Simulation summary

1. ordered Al₀.₂₅Ga₀.₇₅P [R3m]: PBE+D3(BJ) volume 20 Å³/atom